First-principles data

| formula | system | functional | shortest nonbonded distance from adsorbate H to surface Al [Å] |
|---|---|---|---|
| trisilylamine adsorbed on clean Al(111) | non-dissociative adsorption, θ = 0.91 nm⁻² | r2SCAN+rVV10 | 2.96 |